| crystal | symmetry | case | theory | E_surf [J/m^2] |
|---|---|---|---|---|
| Zr₃TiTa₈N₁₆ | Amm2 | (100) surface | DFT-r2SCAN | 1.1 |
| Cr₃Ni₇ | C2/m | (111̄) surface | DFT-r2SCAN | 2.5 |
| SnW₂O₈ | P2/c | (010) surface | DFT-r2SCAN | 0.4 |
| Bi₁₇ScIn₆O₃₆ | P1 | (101) surface | DFT-r2SCAN | 0.4 |